Within optB88-vdW//rev-vdW-DF2, the elementary step BHCl2* + * → BCl2* + H* on Rh(111) (remark: not checked against measurements) is found to have a reaction energy (each species adsorbed separately) of -0.27 eV.
the gas-phase dissociation InMe3(NMe3) → InMe2(NMe3) + CH3 was studied in B2GP-PLYP-D3(BJ)//ωB97X-D3(BJ) (remark: not checked against measurements), where its bond dissociation energy at 0 K equals 2.80 eV.
Within r2SCAN, interstitial B in C (Fd-3m) (in the lowest form on its migration path) (remark: this method missed its lab check) is found to have a relaxation volume (charge -1, Fermi level at the valence band top) of 12.7 Å³ and a relaxation volume (charge -1, Fermi level at the conduction band bottom) of 11.9 Å³.
Within PBEsol, Si substituting for Al at the Σ7 (321)[-111] symmetric tilt grain boundary in CsCl-type NiAl (1 solute atom per 0.92 nm²) (remark: not checked against measurements) is found to have a Rice-Wang change in the work of separation per solute atom (negative if embrittling) (solute at its most stable site on either fracture surface) of 0.10 eV.